Formula, Space group, Functional, Calculated min. direct gap [eV]
Pb4Sn2S3Te3, P3m1, r²SCAN+rVV10, 0.454